| Formula | Space group | System | Method | Ionization potential [eV] |
|---|---|---|---|---|
| AlGa2N3 | Fmm2 | sheet, 3 layers | PBEsol0 | 6.69 |
| chalcopyrite CuInTe2 (1 1 0) surface | - | 6.5 Å thick | DFT (LDA) | 4.98 |
| ordered Hg0.5Mg0.5Te (11-20) surface | R3m | 9.2 Å thick | DFT (LDA) | 5.57 |
| Sb2Te3 | R-3m | sheet, 1-layer slab | DFT (LDA) | 5.13 |